{"formula": "trigonal Hf3TiC2As2", "sg": "P3m1, trigonal", "xc": "DFT (r2SCAN)", "ΔH_f [eV/atom]": -1.06}